Computed values

## romarchite (tin(II) oxide), S substitutional on O, optimal growth conditions for doping, S at -1.04 eV and O at -2.93 eV on a chemical-potential scale where the pure elements are 0
r2SCAN+rVV10 with HSE06 band edges results
remark: an unsure finite-size correction; not checked against measurements
E_f(q = 0, E_F = E_VBM): 1.53 eV
defect formation energy with E_F halfway between the VBM and CBM: 1.53 eV

## cubic In3AlAs4 (space group P-43m), W substitutional on Al, atomically ordered alloy, growth limit most favourable to defect formation, tungsten and aluminum chemical potentials of 0 and -1.03 eV, respectively, measured from the elements
r2SCAN+rVV10 with HSE06 band edges results
remark: the defect may not keep this charge in a larger cell; not checked against measurements
E_f(q = +3, E_F = E_VBM): 1.85 eV

## monoclinic ScAl7N8 (space group Cm), In substitutional on Al, ordered alloy, substitution at a 2a site surrounded by 4 nitrogen atoms on average 1.91 Å away, grown to best favour this substitution, with indium and aluminum chemical potentials of 0 and -2.23 eV referenced to the pure elements
r2SCAN with HSE06 band edges results
remark: the host itself is unstable; the chemical potentials are unsure; an unsure finite-size correction; not checked against measurements
E_f(q = -4, E_F = E_VBM): 23.20 eV

## magnesium aluminium oxide spinel, Cl interstitial, at the chemical-potential limit giving the lowest formation energy, Δμ(Cl) = -1.2 eV (elemental reference)
r2SCAN with HSE06 band edges results
remark: a lower state may be missing; not converged with the cell's size; not checked against measurements
E_f(q = +2, E_F = E_VBM): 3.22 eV
E_f(q = +1, E_F = E_VBM): 4.03 eV

## α-Ga2O3 (space group R-3c), interstitial Si, in the growth that favours it most, with chemical potentials relative to the elements of -2.39 eV for Si
r2SCAN with HSE06 band edges results
remark: a lower state may be missing; an unsure finite-size correction; not checked against measurements
E_f(q = +4, E_F = E_VBM): -9.18 eV
E_f(q = +3, E_F = E_VBM): -4.81 eV
defect formation energy with E_F halfway between the VBM and CBM: 0.10 eV

## monoclinic YAl3N4 (space group Cm), B substitutional on N, ordered alloy structure, 2a position with a local environment of 2 Al and 2 Y at distances averaging 1.99 Å, growth conditions minimizing the defect formation energy, μ − μ(element) = -0.57 eV for B and -2.89 eV for N
r2SCAN with HSE06 band edges results
remark: the host itself is unstable; the chemical potentials are unsure; not checked against measurements
E_f(q = +3, E_F = E_VBM): -3.11 eV
E_f(q = +2, E_F = E_VBM): -2.67 eV
E_f(q = +1, E_F = E_VBM): -0.32 eV
E_f(q = 0, E_F = E_VBM): 2.31 eV
E_f(q = -1, E_F = E_VBM): 5.84 eV
E_f(q = -2, E_F = E_VBM): 9.97 eV

## ZrO2 (space group Pca21), Ca on Zr's site, in the growth that favours it most, with chemical potentials relative to the elements of -5.67 eV for Ca and -8.99 eV for Zr
r2SCAN with HSE06 band edges results
remark: not checked against measurements
E_f(q = 0, E_F = E_VBM): 3.38 eV
E_f(q = -2, E_F = E_VBM): 5.38 eV
defect formation energy with E_F halfway between the VBM and CBM: -0.12 eV

## 3C-carborundum (space group F-43m), Cr interstitial, at the chemical-potential limit giving the lowest formation energy, Δμ(Cr) = -0.01 eV (elemental reference)
r2SCAN with HSE06 band edges results
remark: a lower state may be missing; not checked against measurements
E_f(q = +2, E_F = E_VBM): 3.30 eV
E_f(q = +1, E_F = E_VBM): 4.16 eV
defect formation energy with E_F halfway between the VBM and CBM: 5.27 eV

## HfO2 (space group Pca21), Cu on Hf's site, with the pure elements as reservoirs
HSE06 hybrid DFT results
remark: a hybrid suits this metal reservoir poorly; not checked against measurements
E_f(q = -2, E_F = E_VBM): 14.88 eV
E_f(q = -3, E_F = E_VBM): 19.06 eV

## monoclinic GaAl7N8 (space group Cm), Si substitutional on Ga, atomically ordered alloy, growth limit most favourable to defect formation, silicon and gallium chemical potentials of -1.24 and 0 eV, respectively, measured from the elements
r2SCAN with HSE06 band edges results
remark: not checked against measurements
E_f(q = +1, E_F = E_VBM): -2.77 eV
E_f(q = -1, E_F = E_VBM): 8.18 eV
defect formation energy with E_F halfway between the VBM and CBM: -0.16 eV

## rock-salt magnesium monoxide, S substitutional on O, optimal growth conditions for doping, S at 0 eV and O at -2.6 eV on a chemical-potential scale where the pure elements are 0
r2SCAN with HSE06 band edges results
remark: not checked against measurements
E_f(q = 0, E_F = E_VBM): 2.89 eV
defect formation energy with E_F halfway between the VBM and CBM: 2.89 eV

## ferroelectric lithium metaniobate (space group R3c), As substitutional on Nb, optimal growth conditions for doping, As at 0 eV and Nb at -4.9 eV on a chemical-potential scale where the pure elements are 0
r2SCAN with HSE06 band edges results
remark: not checked against measurements
E_f(q = +4, E_F = E_VBM): -3.14 eV
E_f(q = +3, E_F = E_VBM): -1.82 eV
E_f(q = +2, E_F = E_VBM): -0.66 eV
E_f(q = +1, E_F = E_VBM): 0.41 eV
E_f(q = 0, E_F = E_VBM): 1.44 eV
E_f(q = -1, E_F = E_VBM): 5.43 eV

## rhombohedral lead zirconate titanate 50/50 (space group R3m), Al substitutional on Ti, optimal growth conditions for doping, Al at -6.62 eV and Ti at -8.05 eV on a chemical-potential scale where the pure elements are 0
r2SCAN with HSE06 band edges + a polaron self-interaction correction results
remark: not checked against measurements
E_f(q = 0, E_F = E_VBM): 1.73 eV

## 2H-tungsten(IV) sulfide (space group P6_3/mmc), Li interstitial, at the chemical-potential limit giving the lowest formation energy, Δμ(Li) = -1.58 eV (elemental reference)
r2SCAN+rVV10 with HSE06 band edges results
remark: a lower state may be missing; not checked against measurements
E_f(q = +1, E_F = E_VBM): -0.09 eV
defect formation energy with E_F halfway between the VBM and CBM: 0.70 eV

## CuAu-ordered GaAlAs2, Zn substitutional on Ga, atomically ordered alloy, growth limit most favourable to defect formation, zinc and gallium chemical potentials of -0.22 and -0.68 eV, respectively, measured from the elements
r2SCAN with HSE06 band edges + a hydrogenic model with r2SCAN's band mass results
remark: not checked against measurements
E_f(q = 0, E_F = E_VBM): 0.77 eV

## α-quartz germanium(IV) oxide, Li interstitial, at the chemical-potential limit giving the lowest formation energy, Δμ(Li) = -2.57 eV (elemental reference)
r2SCAN with HSE06 band edges results
remark: a lower state may be missing; not checked against measurements
E_f(q = +1, E_F = E_VBM): -3.49 eV
defect formation energy with E_F halfway between the VBM and CBM: -0.75 eV

## wurtzite BeO (space group P63mc), interstitial Mo, with the pure elements as reservoirs
HSE06 hybrid DFT results
remark: a lower state may be missing; the guest may have taken a host atom's site; a hybrid suits this metal reservoir poorly; not checked against measurements
E_f(q = +4, E_F = E_VBM): -2.01 eV

## monoclinic tungstia (space group P2_1/c), Ru substitutional on W, Δμ_i = 0 for all elements, relative to the elemental phases
HSE06 hybrid DFT results
remark: a hybrid suits this metal reservoir poorly; not checked against measurements
E_f(q = -2, E_F = E_VBM): 10.20 eV

## cubic Sc2O3 (space group Ia-3), interstitial Si, in the growth that favours it most, with chemical potentials relative to the elements of 0 eV for Si
r2SCAN with HSE06 band edges results
remark: a lower state may be missing; an unsure finite-size correction; not checked against measurements
E_f(q = +4, E_F = E_VBM): -10.20 eV
E_f(q = +3, E_F = E_VBM): -5.80 eV
defect formation energy with E_F halfway between the VBM and CBM: 1.18 eV

## wurtzite zinc monoxide (space group P6_3mc), Re substitutional on Zn, optimal growth conditions for doping, Re at 0 eV and Zn at -0.82 eV on a chemical-potential scale where the pure elements are 0
r2SCAN with HSE06 band edges results
remark: an unsure finite-size correction; not checked against measurements
E_f(q = +4, E_F = E_VBM): -3.30 eV
E_f(q = +3, E_F = E_VBM): -3.14 eV
defect formation energy with E_F halfway between the VBM and CBM: 0.68 eV

## zinc-blende GeSi (space group F-43m), Er substitutional on Ge, Δμ_Er = 0 eV, Δμ_Ge = 0 eV, relative to the elemental phases
r2SCAN with HSE06 band edges results
remark: the guest's 4f shell is frozen; not checked against measurements
E_f(q = -1, E_F = E_VBM): 2.75 eV
defect formation energy with E_F halfway between the VBM and CBM: 2.20 eV

## 2H-MoS2 (space group P63/mmc), Sb on Mo's site, in the growth that favours it most, with chemical potentials relative to the elements of -0.79 eV for Sb and -2.97 eV for Mo
r2SCAN+rVV10 with HSE06 band edges results
remark: the defect may not keep this charge in a larger cell; not checked against measurements
E_f(q = -3, E_F = E_VBM): 7.35 eV

## monoclinic InAl7N8 (space group Cm), Hf substitutional on Al, at the 4b lattice site of an ordered alloy, with 4 nitrogen neighbours averaging 1.89 Å from the site, hafnium at a chemical potential of -4.1 eV and aluminum at -3.06 eV, taking the pure elements as zero
r2SCAN with HSE06 band edges results
remark: not checked against measurements
E_f(q = -1, E_F = E_VBM): 8.10 eV

## rhombohedral barium metatitanate, F interstitial, Δμ_i = 0 for all elements, relative to the elemental phases
HSE06 hybrid DFT results
remark: a lower state may be missing; the guest may have taken a host atom's site; not checked against measurements
E_f(q = +2, E_F = E_VBM): -3.47 eV